Computed values

Calculations on the scandium indium aluminum oxide Sc2InAlO6 in #187 (in the unit cell of Sc2GaAlO6) with hybrid DFT (HSE06) yield a computed min. direct gap of 4.809 eV. With DFT (PBEsol), we obtain for NaZnO4 in P2/m (+0.75% uniaxial strain along [010]) a cell parameter a of 3.942 angstrom, a unit-cell parameter b of 3.191 angstrom, a c of 5.121 angstrom, a D_calc of 3.931 g cm⁻³, a mean nearest-neighbour distance of 1.669 angstrom and a minimum first-shell coordination distance d_min of Zn of 2.094 angstrom. When AgI (phase not stated) is measured, the formation enthalpy is -61.84 kJ/mol (298 K). With PBE+D4, we obtain for the silver iodide AgI in #225 an enthalpy of formation of -0.45 eV per atom. With revPBE, we obtain for intermetallic RuIr in #123 (remark: without LO-TO splitting) a highest Γ-point phonon frequency of 160 cm-1.